First-principles data

| crystal | system | theory | remark | result |
|---|---|---|---|---|
| gaseous MgMe2 | name: dimethylmagnesium | ωB97M-V//ωB97X-D3(BJ) | not checked against measurements; the ion is at best metastable | electron affinity (adiabatic) -0.05 eV; anion vertical detachment energy 0.32 eV |
| gaseous EtCp | name: ethylcyclopentadienyl radical | ωB97M-V//ωB97X-D3(BJ) | - | electron affinity (adiabatic) 1.67 eV |
| gaseous BH(NH2) | name: amidohydridoboron | CCSD(T)//ωB97X-D3(BJ) | not checked against measurements; more diffuse functions might bind the anion more; the ion is at best metastable | electron affinity (adiabatic) -0.08 eV; anion vertical detachment energy 0.13 eV |
| gaseous C4F5 (SMILES F[C]1C(F)=C(F)C1(F)F) | - | ωB97M-V//ωB97X-D3(BJ) | not checked against measurements | electron affinity (adiabatic) 2.12 eV |